First-principles data

Within r2SCAN+D3(BJ), zinc-blende AlP (-4.5% uniaxial strain along [110]) is found to have a strain energy of 18.92 meV per atom and an axial stress under uniaxial loading (tensile positive) of -6.736 GPa.

K<sub>3</sub>Ta<sub>2</sub>NbO<sub>9</sub> (P4/mmm) (+2.25% shear strain between [100] and [001]) was studied in SevenNet-l3i5 (machine-learned potential), where its strain energy equals 1.754 meV per atom and its shear stress equals 1.896 GPa.

Within Stillinger-Weber (force field), zinc-blende CdS (F-43m) (-3% biaxial strain in the (111) plane) is found to have a strain energy of 20.39 meV per atom and an average in-plane normal stress (+ tensile, − compressive) of -4.575 GPa.

ZrMoP (P-62m) (+1.6% biaxial strain in the (0001) plane) was studied in GGA-PBE (remark: doubtful: it includes the strain energy of another functional's geometry), where its strain energy equals -2.895 meV per atom.

LaGdCuO<sub>4</sub> (I4mm) (+1.5% biaxial strain in the (001) plane, other dimensions held) was studied in MACE-MPA-0 (machine-learned potential), where its strain energy equals 6.926 meV per atom and its average in-plane normal stress (+ tensile, − compressive) equals 5.216 GPa.

Within GGA-PBE, a sheet of HfTe2 (+2% biaxial strain in its plane) is found to have a strain energy of 6.244 meV per atom and an avg. in-plane σ<sub>2D</sub> (tension > 0) of 1.086 N/m.

Ba<sub>2</sub>MnVO<sub>6</sub> (Pmm2) (-3% biaxial strain in the (001) plane) was studied in CHGNet 0.3.0 (machine-learned potential), where its strain energy equals 11.23 meV per atom and its average in-plane normal stress (+ tensile, − compressive) equals -4.091 GPa.

ThCr<sub>2</sub>Si<sub>2</sub> (I4/mmm) (+1% biaxial strain in the (001) plane) was studied in PET-OMat-S (machine-learned potential), where its strain energy equals 1.424 meV per atom and its average in-plane normal stress (+ tensile, − compressive) equals 1.367 GPa.